YCu4Ga8 intermetallic (C2/m, #12) / r2SCAN / DOS near E_F (about ±0.4 eV): 0.265 states/eV per atom
TiRh4Al3 intermetallic (P4/mmm, #123), neutral Ti_Al (site 2 of 3), 32-atom cell / PBEsol / DOS near E_F (about ±0.4 eV): 0.643 states/eV per atom
WCoGe (tungsten cobalt germanide) (P-62m, #189), (10-10) facet, 20.7 Å film / HSE12s (remark: doubtful: it includes the strain energy of another functional's geometry) / E_surf: 1.40 J/m2
Sc2Co2Zn intermetallic (Immm, #71) / r2SCAN / a-axis length: 3.966 angstrom / b lattice parameter: 5.190 angstrom / length of lattice vector c: 7.493 angstrom / D_calc: 5.882 g/cc / nearest-neighbor distance averaged over all atoms: 2.429 angstrom / shortest nearest-neighbor distance: 2.196 angstrom
Pt3Ni intermetallic (I4/mmm, #139) / PBEsol / average volume per atom: 14.0 Å³/atom
LaNi4Si (lanthanum nickel silicide) (Cmmm, #65), neutral V_Si, 36-atom cell, from the pure elements / HSE06 (remark: doubtful: it includes the strain energy of another functional's geometry) / energy of formation: 3.29 eV
Zr2AuGe2 (zirconium gold germanide) (P4/mbm, #127) / HSE06 / DOS near E_F (about ±0.4 eV): 0.314 states/eV per atom
IrNi3 (P4/mmm) / LDA / DOS near E_F (about ±0.2 eV): 1.817 states/eV per atom / average band velocity magnitude at E_F: 2.047 10⁵ m/s / degree of spin polarisation around E_F: -17.75 % / highest spin moment of any atom: 0.480 μB